We ran r²SCAN+rVV10 on the (010) surface of Cs2TiSe4 (space group C2/m) and found that its surface energy γ is 0.21 J/m^2. We ran r²SCAN+rVV10 on the (100) facet of NaCl-type YTe and found that its surface energy γ is 0.46 J/m^2. When the (20-3) facet of K3In4Bi4 (space group C2/m) is calculated with r²SCAN+rVV10 (remark: perhaps lowered by a distortion), the surface energy γ is 0.38 J/m^2. When the (411) facet of Zr4Ga5 (space group I4/mmm) is calculated with r2SCAN, the surface energy γ is 1.70 J/m^2. When the (101) facet of SiSeS (space group C2/m) is calculated with r²SCAN+rVV10, the surface energy γ is 0.11 J/m^2. When the (2-1-12) facet of BaSiTeO6 (space group P312) is calculated with r2SCAN, the surface energy γ is 0.85 J/m^2. We ran r2SCAN on the (11-26) surface of Y3Rh4Hg (space group R-3m) and found that its surface energy γ is 1.52 J/m^2. We ran r2SCAN on the (201) facet of Y3ThN4 (space group Cmmm) and found that its surface energy γ is 1.09 J/m^2. We ran r²SCAN+rVV10 on the (001) facet of Ba2LaRh (space group P4/nmm) and found that its surface energy γ is 0.37 J/m^2. We ran r2SCAN on the (101) surface of RhPdB (space group Fdd2) and found that its surface energy γ is 1.89 J/m^2. When the (10-1) facet of Ta2S3 (space group P21/m) is calculated with r²SCAN+rVV10, the surface energy γ is 0.46 J/m^2. When the (121) surface of Cd4MnTe5 (space group I-4) is calculated with r2SCAN, the surface energy γ is 0.40 J/m^2. When the (10-10) facet of Bi3ScO6 (space group R-3) is calculated with r²SCAN+rVV10, the surface energy γ is 0.59 J/m^2. We ran r2SCAN on the (101) facet of Ag2BeSiTe4 (space group I-4) and found that its surface energy γ is 0.31 J/m^2. When the (21-30) surface of 2H-SiC (space group P63mc) is calculated with r2SCAN, the surface energy γ is 2.83 J/m^2. In the lab, SiC (hexagonal, P63mc) shows a mean surface energy of 3 J/m². We ran r2SCAN on the (010) facet of Ti2NbSn (space group Cmcm) and found that its surface energy γ is 1.74 J/m^2. We ran r2SCAN on the (130) surface of CsSmMnSe3 (space group Cmcm) and found that its surface energy γ is 0.35 J/m^2. When the (112) facet of ScCu6Si2 (space group P4/mmm) is calculated with r2SCAN, the surface energy γ is 1.46 J/m^2. When the (019) facet of Ba3Au4Sn4 (space group Immm) is calculated with r2SCAN (remark: perhaps lowered by a distortion), the surface energy γ is 0.61 J/m^2. We ran r2SCAN on the (001) facet of Ca2NiAl4Ge2 (space group I4/mmm) (no spin) and found that its surface energy γ is 0.45 J/m^2. When the (114) facet of MnPd6Tl (space group I4mm) is calculated with r2SCAN, the surface energy γ is 1.28 J/m^2. When the (10-17) facet of NaInO2 (space group R-3m) is calculated with r²SCAN+rVV10, the surface energy γ is 1.08 J/m^2. We ran r2SCAN on the (001) facet of MnFe2Ge3 (space group Cmmm) and found that its surface energy γ is 1.29 J/m^2. When the (102) surface of Y6Te2S (space group P21/c) is calculated with r2SCAN, the surface energy γ is 0.92 J/m^2.